Simulation summary

InScN2 (Cm), C substituting for N (site 2 of 6), 1 in 18 by r²SCAN+D3(BJ)-ATM => calculated largest gap near EF 0.939 eV, calculated gap between the highest occupied and lowest unoccupied levels 0.915 eV
PtCuAl3 (P3m1, no. 156), (11-20) surface plane, 8.5 Å slab by DFT-PBE => surface energy σ 1.17 J/m^2
Ag3CuSn2 (Immm) by DFT-r2SCAN => near-Fermi-level density of states (DOS, window half-width ≈ 0.2 eV) 0.319 states/eV per atom
Ga2Al3P4As (Cm), (010) surface, 7.8 Å film by revPBE => ionisation energy 5.37 eV
TaS2 (R-3m, no. 166), two-dimensional crystal, 5-layer by WC (remark: doubtful: it includes the strain energy of another functional's geometry) => cleavage energy Ecl 0.12 J/m^2
LaAlSi (I4_1md, no. 109), neutral antisite lanthanum on the aluminum sublattice, 30-atom cell, μi = μi(pure element) by WC (remark: doubtful: it includes the strain energy of another functional's geometry) => energy of formation 2.45 eV
Mg3Br4Cl2, two-dimensional crystal by r²SCAN+D3(BJ) => ionisation energy 7.93 eV
TaNb2C3 (Immm, no. 71), (001) surface plane, 4.8 Å slab by DFT-PBE => workfunction 3.96 eV